Computed values

clean (111) surface of rhodium, surface Rh atom (bonded to 9 Rh, and to B of the adsorbate; level with the adsorbate-free surface's top heavy atom; one of 2 alike) beside reacted BCl3 (split into BCl2 (on Rh) and Cl (on Rh)), adsorbate coverage of 1.01 per nm² by PBEsol ΔSCF on r2SCAN+rVV10 geometries (remark: its lab check passed, but had no case like this; other products may be lower) => binding energy Eb of the rhodium 3d5/2 level with respect to the Fermi energy after calibration to one experimental line 306.83 eV, Rh 3d5/2 chemical shift referenced to the substrate's own Rh 3d5/2 line -0.39 eV